Computed values

Sb on Zn's site in MgZn3Se4 [P-43m] (an ordered alloy) was studied in r²SCAN, where its Q_Bader(Sb), q = +2 equals 1.08 e, its Q_Bader(Sb), q = +1 equals 1.01 e, its Q_Bader(Sb), q = 0 equals 0.67 e and its Q_Bader(Sb), q = -1 equals 0.44 e.
Within r²SCAN, the C54 TiSi₂(001)/bcc Ta(110) coincidence interface with Ru at a substitutional Ti site (most stable site, one solute atom per 1.18 nm², matched at 6:15 surface cells, rotated by 10.7°, Ta strained by 1.6% and 0.2%, with a the shortest axis and c the longest) (remark: an idealized interface, with no sites tried inside the Ta) is found to have a d_min(Ru-Si) at the Ru solute of 2.38 Å, a d_min(Ru-Ta) at the Ru solute of 2.88 Å, a d_min(Ru-Ti) at the Ru solute of 3.04 Å, a Bader charge of the ruthenium solute of -1.09 e and a Voronoi volume V_V of solute Ru of 13.7 Å³.